Simulation summary

Pd2GeSi (Pmn21, no. 31) by PET-OMAD-S (machine-learned potential) => isotropic shear modulus μ (Hill approximation) 53.64 GPa, aggregate Young's modulus Y (VRH) 143.5 GPa
TaWMoN3 (P3m1, no. 156), hafnium-for-tungsten substitution, 1/4 substitution by PBEsol => lattice constant a 2.896 Å, c lattice constant 8.544 Å, mean dopant-site bond length (CN = 6) 2.220 Å, change in average atomic volume 0.988 %
TiO2, (110) surface slab, with a thickness of about 8 Å by PBEsol => E_vac − E_VBM 7.0 eV
InAl2GaSe6 (Cm, no. 8), atomically thin sheet, 2 ML by PBE+D3(BJ) => mean nearest-neighbour (NN) spacing 2.440 Å, vertical height h between the lowest and highest atoms 14.88 Å, average spacing between adjacent layers 8.683 Å